Task: estimate the rev-vdW-DF2 result for AlClI₃* → AlClI₂* + I* over the clean Al-terminated D023-ZrAl₃(110) surface (remark: an earlier saddle may be higher).
Answer: Al-I distance in the transition state (breaking bond) 3.88 Å, magnitude of the transition state's imaginary frequency (rigid slab) 21 cm-1, net Bader charge on the adsorbate in the transition state -1.79 e and zero-point correction to the forward barrier -0.02 eV